formula	system	theory	remark	result
Hf(OMe)4 adsorbed on Ru(0001), with a full layer of H in fcc hollows	coverage 0.99 per nm², intact	r²SCAN+rVV10	-	closest-contact distance between adsorbate Hf and surface H atoms not bonded to each other 2.95 angstrom; largest change in hafnium-oxygen bond length on adsorption 0.017 angstrom
HfCp(NMe2)3 adsorbed on Si(111), with one H on each top Si atom	undissociated, 0.87 molecules/nm²	r²SCAN+rVV10	-	closest-contact distance between adsorbate Hf and surface H atoms not bonded to each other 3.60 angstrom; largest change in hafnium-carbon bond length on adsorption -0.052 angstrom; largest change in hafnium-nitrogen bond length on adsorption 0.021 angstrom
Hf(NEt2)4 adsorbed on α-cristobalite SiO2(101) with 2.4 OSiMe3 and 2.4 OH per nm²	undissociated, 0.61 molecules/nm²	r²SCAN+rVV10	one of several forms of this termination	closest-contact distance between adsorbate Hf and surface H atoms not bonded to each other 3.56 angstrom
Hf(MeCp)2Me(OMe) adsorbed on Si0.5Ge0.5(100)-(2×1), with one H on each dimer atom	coverage 0.41 per nm², intact	r²SCAN+rVV10	one random arrangement of the alloy	closest-contact distance between adsorbate Hf and surface H atoms not bonded to each other 3.47 angstrom; largest change in hafnium-carbon bond length on adsorption 0.047 angstrom; largest change in carbon-carbon bond length on adsorption -0.013 angstrom
HfCp2Me2 adsorbed on β-Si3N4(0001) with 6.0 NH2 and 6.0 NH per nm²	undissociated, 0.67 molecules/nm²	r²SCAN+rVV10	-	closest-contact distance between adsorbate Hf and surface H atoms not bonded to each other 3.23 angstrom; largest change in hafnium-carbon bond length on adsorption 0.018 angstrom